Simulation summary

At the DFT-PBE level, PbSnO2 (R3m) (-3% isotropic strain within the (0001) plane) shows a strain normal to the (0001) plane of 3.122 %. According to DFT-PBEsol, Li2TaNbO6 (R3) (+1% isotropic strain within the (0001) plane) has a strain normal to the (0001) plane of -0.589 %. At the DFT-PBEsol level, Li16TaNbP8O (R3) (+1.5% isotropic strain within the (0001) plane) shows a strain normal to the (0001) plane of -0.931 %. According to DFT-PBE, MgMn6Ga3As3 (P-6m2) (+2.4% isotropic strain within the (0001) plane) has a strain normal to the (0001) plane of -0.968 %.